First-principles data

We ran HSE06 hybrid DFT on a carbon–silicon defect pair (C_O–Si_Hf) in monoclinic HfO2 (#14) (charge +3, spin 1/2, on the O site with 3 Hf at a mean 2.08 Å, about C1 symmetry, nucleus: Hf with 6 O at 2.02 to 2.23 Å and 1 C at 2.71 Å, 2.71 Å from the atom with the most spin) (remark: the isotropic part lacks core polarization) and found that its principal component of A(¹⁷⁷Hf) with the smallest absolute value is -5.72 MHz, its ¹⁷⁷Hf A-tensor eigenvalue of intermediate magnitude is -19.0 MHz and its ¹⁷⁷Hf HFC principal value Aii (greatest in magnitude) is -20.2 MHz.